formula & symmetry & case & theory & remark & result \\
\hline
Ir single atom on defective free-standing 1H-MoS$_{2}$ monolayer with a seven-atom vacancy (1 Mo + its 6 S neighbours) & - & at its adsorption site & r2SCAN+rVV10 & this method missed its lab check & d$_{⊥}$ from the sheet mid-plane 0.00 Å \\
MoCp(CO)2 adsorbed on Mo(321) & - & - & rev-vdW-DF2 & this method missed its lab check & formation energy ΔE$_{f}$ with respect to solid molybdenum and gaseous CH$_{4}$, H$_{2}$O and H$_{2}$ 4.69 eV \\
the gas-phase dissociative electron attachment e⁻ + Ni(CO)2(OH2) → Ni(CO)(OH2)⁻ + CO & - & - & PBE0-D3(BJ)//ωB97X-D3(BJ) & not checked against measurements & thermochemical threshold at 0 K 0.95 eV \\
H at the asymmetric 52.2° grain boundary (3 -4 0)/(2 -11 10) (Σ75) in fcc Cu & - & lowest arrangement found, 4.17 solute atoms per nm² & LAK + Landauer transport & the same calculation in r2SCAN missed its lab check on pure metals' clean boundaries; the solute changed the boundary's structure; may depend on the cell's size; may not be converged & solute contribution to the specific grain boundary resistance 0.073 fΩ m²; specific resistance 0.275 fΩ m²; electron reflection coefficient R (mean) 24.3 %; ballistic Landauer conductance per unit area 0.8831 ×10¹⁵ S/m² \\
ferroelectric o-phase (Pca21) Hf$_{0.5}$Zr$_{0.5}$O$_{2}$ (111) layer between two grounded Ru (0001) contacts & - & 6 cation planes thick, ordered alloy, hcp Ru strained to fit the film, abrupt single-domain model, polarization counted from cubic fluorite, with 1/2 O removed for each outermost cation at its top interface, polarized toward the top interface & LDA on r2SCAN+rVV10 geometries & not checked against measurements & Δ(E$_{CBM}$ − E$_{F}$) at the top interface relative to the stoichiometric termination -0.40 eV \\
4H-SiC & P63mc & F on C's site next to a vacancy of Si, 4H polytype, charge -1, Cs symmetry, atom: the defect's F, with 3 Si as neighbours & HSE06 at r2SCAN's lattice & - & Einstein wavenumber ν̃_E in the stiffest direction with the remaining atoms held fixed 306 cm-1 \\
dissociative electron capture by gaseous SeH(CF$_{3}$) to give Se(CF$_{3}$) + H⁻ & - & - & ωB97M-V//ωB97X-D3(BJ) & not checked against measurements & thermochemical threshold at 0 K 2.49 eV \\
amorphous In-Ga-Zn oxide (In:Ga:Zn = 3:1:1) & - & O atom (bonded to 3 In; 3.06 Å from the defect) at an O vacancy (charge 0; the missing O was bonded to 4 In; nearest metals In at 1.9 Å, In at 2.0 Å, In at 2.6 Å, In at 2.6 Å and In at 3.6 Å) & r²SCAN & such values missed their lab check; a learned potential made the glass & ¹⁷O C_Q 5.22 MHz; electric field gradient asymmetry parameter 0.57 \\
a-InGaZnO$_{4}$ at a low density of 4.75 g/cm³ & - & Ga atom (with a share of the trapped electrons; neighbours O at 1.84, 1.93 and 1.95 Å; nearest metal Zn at 2.40 Å; 3.74 Å from the defect) at an O vacancy holding one H (charge -1; as H on metal; the missing O was bonded to 1 Ga and 3 Zn; nearest metals Ga at 1.7 Å, Zn at 1.8 Å, Zn at 2.1 Å, Ga at 3.7 Å and In at 3.7 Å) & LAK on r2SCAN geometries & such values missed their lab check; a learned potential made the glass; it may ionize in a larger cell; metals trap two of the electrons, and in HSE06 such forms are almost never as stable as charge +1 & ⁷¹Ga C_Q 29.6 MHz; electric field gradient asymmetry parameter 0.75 \\
H:Ge(001)-2×1 & - & band of the scissor of GeH2 bonded to two Ge (2 modes per cell) at the reacting site before the step H* + H* → H2(g) (with both atoms from the first of two neighbouring top atoms that aren't dimerised (GeH-H and GeH-H); each site atom also has an outer H), 2.6 nm² per periodic cell & rev-vdW-DF2 & - & intensity-weighted mean harmonic frequency 807 cm-1 \\
Cl⁻ formation from gaseous MoCl(CO)5 by electron-induced ion-pair dissociation, leaving Mo(CO)5⁺ & - & - & ωB97M-V//ωB97X-D3(BJ) & not checked against measurements & thermochemical threshold at 0 K 7.09 eV \\
polar orthorhombic Pca2₁ ZrO$_{2}$ with an O vacancy at the 180° domain wall on (100) & - & with the tetragonal pattern reversed and the polar layers in register, charge +2, defect at (0.25, 0.75, 0.25) of the non-polar parent's cell, 3-fold O site, one defect per 51 Å² of wall & LDA on r2SCAN+rVV10 geometries & not checked against measurements; uncorrected for its images' field, which can attract the wall & magnitude of the energy change of the defect from one domain to the other 0.004 eV \\
β-Si$_{3}$N$_{4}$(10$\bar{1}$0) surface bearing 4.5 NH$_{2}$ and 4.5 NH per nm², with adsorbed SiCl$_{4}$ & - & undissociated, 0.76 molecules/nm² & r2SCAN+rVV10 & - & sum of the net atomic Bader charges over the adsorbate -0.10 e; adsorption-induced vacuum level shift 1.85 eV \\
missing O atom near the interface of amorphous HfO$_{2}$ with amorphous In$_{3}$GaZn$_{2}$O$_{8}$ & - & 2.9 Å into the amorphous In3GaZn2O8 from interface 1, total charge +1, reaction: H in the O vacancy → the vacancy + H on a nearby anion & r²SCAN & one path at one site in one model; not checked against measurements & forward energy barrier 1.18 eV \\
a-SiO$_{2}$ (4.1 Si-CH$_{3}$/nm²) & - & reaction MoCl5 → MoCl4(CH3)* + Cl* (in which the surface's Si-C bond parts, with what it took from the surface in brackets), in-plane cell area 1.45 nm² & optB88-vdW//r2SCAN+rVV10 & not checked against measurements; may include the release of crowding strain; one patch of a glass that a learned potential made; the slab may have a lower form & final-state energy with products adsorbed, relative to reactants at infinite separation -0.50 eV \\
Lu-substituted AlN in the layered hexagonal phase, kept flat, with Lu at 4.17% cation-site occupancy & - & fully relaxed, single Al$_{46}$Lu$_{2}$N$_{48}$ SQS & r²SCAN & not checked against measurements & energy relative to the wurtzite phase 222.2 meV per formula unit \\
O atom in an interstitial site of the asymmetric 64° (8 $\bar{9}$ 1 12)/(3 2 $\bar{5}$ $\bar{1}$8) GB in hcp Ru & - & site ranked 1 of 159 by stability with a machine-learned interatomic potential (1 = most stable), 0.8 solute atoms/nm² & r²SCAN & - & smallest distance between an oxygen atom and any ruthenium atom 1.96 Å; q$_{Bader}$(O solute) -0.96 e; Voronoi polyhedron volume of the O impurity 11.7 Å³ \\
Al-doped rutile TiO$_{2}$ with 2 Al replacing Ti and 1 O vacancy per 16 formula units & - & lowest arrangement found, (101) film strained 50% of the way to the lattice of MoO2, space group P1, the ideal rutile cell's axes, single domain at 0 K and fixed strain & GGA-PBEsol & the same calculation in r2SCAN+rVV10 missed its lab check; the rutile cell can't hold a distortion that may lower it; for one orientation of the dopants; seems to include a switch that may be irreversible; the cell is polar, so this may be a frozen ferroelectric's response; undoped rutile TiO2 comes out much too soft & ΔD/(ε$_{0}$ ΔE) normal to the film between E = ±1 MV/cm 246; induced out-of-plane polarisation at a field of 1 MV/cm, in the stiffer sense 9.79 μC/cm²; ESD (1 MV/cm, field normal to film, stiffer sense) 4.32 J/cm³ \\
La on Al's site in a stack of amorphous Al$_{2}$O$_{3}$ between TiN(001) electrodes with 5.2 more O per nm² & - & 8.9 angstrom from the electrode's outer atomic plane at interface no. 2, inside non-crystalline Al$_{2}$O$_{3}$, bonding partners 4 O, 8.6×10¹³ per square centimetre & LAK & one site in one model; includes another atom's leaving its site & charge state of the defect when the electrode sets the Fermi level 0.00 e; defect-induced gain in Bader electrons of the electrode 0.07; atoms-in-molecules (AIM) net charge on the lanthanum atom 2.15 e \\
gaseous ScFCl2 & - & name: dichlorofluoroscandium & ωB97X-D3(BJ) & - & E$_{ZPE}$ 0.119 eV \\
one Al atom on free-standing pristine monolayer h-BN, at 6% biaxial tension & - & at the top of the penetration barrier & r2SCAN+rVV10 & - & d$_{⊥}$ from the sheet mid-plane 1.35 Å; Al Bader charge 1.62 e; m$_{Hirshfeld}$(Al) 0.66 μB; total magnetic moment 1 μB; shortest Al–N distance d$_{min}$ 1.89 Å; E$_{def}$ of the sheet 8.37 eV \\
interstitial N at the Σ3 (112)[1-10] symmetric tilt grain boundary in L12 Al3Sc & - & solute coverage 1.22 atoms/nm² & r2SCAN + Landauer transport & this method missed its lab check on pure metals' clean boundaries; may not be converged & solute contribution to the specific grain boundary resistance 0.19 fΩ m²; specific resistance 1.97 fΩ m²; electron reflection coefficient R (mean) 52.5 %; ballistic Landauer conductance per unit area 0.2668 ×10¹⁵ S/m² \\
SiCO glass without hydrogen (carbon content 9 at.%, represented by Si$_{42}$C$_{10}$O$_{64}$) & - & reaction Si-O + HF → Si-F + H-O of one molecule with one Si-O bond, for one 1.7 Å Si–O bond selected for low transition-state energy, attacked Si coordinated by 3 O and 1 C, leaving O by 2 Si, Si–O–Si angle 125° & r2SCAN+rVV10 & the glass is a bond-switching model & ΔZPE of the pre-reaction complex (vs. free molecule + bare glass) 0.06 eV; zero-point energy correction to the transition-state energy relative to the free gas and the empty glass -0.01 eV; zero-point contribution to the energy of reaction (referenced to the isolated molecule and pristine glass) 0.11 eV \\
Cl substituting for Ni at the Σ3 (112)[1-10] symmetric tilt grain boundary in CsCl-type NiAl & - & 4.98 solute atoms per nm² & r2SCAN + Landauer transport & this method missed its lab check on pure metals' clean boundaries & solute contribution to the specific grain boundary resistance 1.01 fΩ m²; specific resistance 1.30 fΩ m²; electron reflection coefficient R (mean) 57.6 %; ballistic Landauer conductance per unit area 0.4423 ×10¹⁵ S/m² \\